DFT results

Formula & Space group & System & Functional & Remark & Result \\
\hline
InGaZnO4 & P2/m & Al on Ga's site next to interstitial F, Ga and Zn ordered in rows, charge +2, spin 3/2, about C1 symmetry, nucleus: In with 6 O at 2.13 to 2.27 Å, 3.31 Å from the atom with the most spin & DFT-HSE06 & the sign means little, as η is near 1 & C$_{Q}$(¹¹⁵In) -148 MHz; asymmetry parameter of the electric-field-gradient (EFG) tensor 0.99 \\
polar orthorhombic (Pca21) ZrO2 with Y on 6.25% of the cation sites and compensating vacancies on 1.56% of the O sites & - & (001) film at +1% biaxial strain, one quasi-random Zr30Y2O63 cell, uniform polarization reversal with the polar and spacer layers swapping roles & r²SCAN+rVV10 & - & V‡ per cation site 34.76 Å3; calculated energy gap (at the transition state) 4.05 eV \\
gas-phase dissociation CH2C≡CH → CH2C + CH & - & parent molecule: propargyl radical & B2GP-PLYP-D3(BJ)//ωB97X-D3(BJ) & not checked against measurements & bond dissociation energy D_0 6.83 eV \\
atomic F adsorbed on Si-terminated tetragonal MoSi2(112) precovered with 14.5 F per nm² & - & lateral cell area: 1.24 nm² & RPBE//rev-vdW-DF2 & the same calculation in rev-vdW-DF2 missed its lab check on clean surfaces; the surface itself rearranges; the layer has a lower arrangement that the search missed; may include a further rebuilding of the surface & E$_{ad}$ (negative = bound) -4.20 eV; change in adsorption energy relative to the clean surface (positive = weaker binding) 1.02 eV \\
isolated Cu adatom on Ta(110) with 25% Pt in the top layer & - & - & transition-state theory on PBEsol with r²SCAN+rVV10's prefactor & not checked against measurements; the added element's arrangement is assumed & single-path hopping rate in the most favourable direction at 25 °C 11000 s⁻¹; single-path hopping rate in the most favourable direction at 100 °C 540000 s⁻¹; single-path hopping rate in the most favourable direction at 250 °C 4.4e+07 s⁻¹; single-path hopping rate in the most favourable direction at 400 °C 5e+08 s⁻¹ \\
aqueous-phase oxidation of Si(SiH$_{3}$)$_{3}$-SiH$_{3}$ (a model cluster for silicon) by HO$_{2}$⁻ at the Si-Si bond & - & with 3 more explicit water molecules and 1 mol dm⁻³ etchant, oxidation in more than one step, not the most favourable route found & ωB97M-V/C-PCM//B3LYP-D4 & this method missed its lab check; a structure keeps a stray imaginary mode & effective activation Gibbs energy at 25 °C (maximum rise above the lowest preceding minimum, reactants included) 38.7 kJ mol⁻¹ \\
isolated slab with 6 metal-atom layers built from bulk P21/c HfO$_{2}$ in the (100) orientation & - & 1 O replaced by 2 F apiece on each surface per 27 Å² cell & r²SCAN+rVV10 & not checked against measurements & mean effective coordination number CN_eff for cation plane 1 from the top surface and its counterpart from the bottom surface 5.6; mean effective coordination number CN_eff for cation plane 2 from the top surface and its counterpart from the bottom surface 6.7; mean effective coordination number CN_eff for cation plane 3 from the top surface and its counterpart from the bottom surface 6.8 \\
V$_{2}$AlC MAX phase & - & - & DFT-r2SCAN & not checked against measurements & (ρ₀λ)_a, constant mean free path 8.82 ×10⁻¹⁶ Ω m²; (ρ₀λ)_c, constant mean free path 31.2 ×10⁻¹⁶ Ω m²; orientation-averaged ρ₀λ figure of merit in the constant-mean-free-path approximation 11.6 ×10⁻¹⁶ Ω m² \\
CHC surface species on an Al$_{3}$Ti(110) slab with aluminum termination & - & - & rev-vdW-DF2 & this method missed its lab check & formation energy relative to CH$_{4}$(g) and H$_{2}$(g) 2.94 eV \\
CHNH$_{2}$* dissociation to CHNH* + H* on the CoSi$_{2}$(110) surface exposing both Co and Si & - & - & RPBE//rev-vdW-DF2 & - & E$_{a}$ from the adsorbed reactant 1.05 eV \\
a-InGaZnO (In:Ga:Zn = 5:1:6) & - & O atom (neighbours Zn at 1.95 Å (which has 4 O), Zn at 2.03 Å (4 O), Zn at 2.10 Å (4 O), In at 2.12 Å (4 O); 2.12 Å from the defect) at an O vacancy (charge +2; the missing O was bonded to 2 In and 2 Zn; nearest metals Zn at 2.0 Å, Zn at 2.4 Å, In at 2.4 Å, In at 2.7 Å and Zn at 3.0 Å), broadening = 1 eV, energy calibrated to expt. ZnO peak & r²SCAN with half a core hole & not checked against measurements; a learned potential made the glass & oxygen K-edge photoabsorption cross section at peak 1 of 4 0.82 Mb; O K-edge absorption cross section at the 2nd of 4 peaks 0.94 Mb; peak absorption cross section σ$_{peak}$ at the oxygen K edge (3rd peak out of 4) 1.00 Mb; maximum cross-section of the 4th of 4 peaks in the O K-edge absorption spectrum 0.66 Mb \\
amorphous SiO2 with 4.1 OH per nm² & - & tricarbonyl(2,3-dimethylbutadiene)ruthenium adsorbed on a full inhibitor layer of acetic acid (bound by AcOH + OH* → C2H3O2* + H2O; 3.4 per nm²), 1.45 nm² cell & transition-state theory on ωB97M-V//r²SCAN+rVV10 & not checked against measurements; one patch of a glass that a learned potential made; the slab has a lower form; with estimated vibrations & Arrhenius parameter E$_{a}$ of molecular desorption at 250 °C 0.73 eV; log10 of the molecular desorption rate constant in s⁻¹ at 150 °C 9.7; log10 of the molecular desorption rate constant in s⁻¹ at 250 °C 11.4; log10 of the molecular desorption rate constant in s⁻¹ at 350 °C 12.5 \\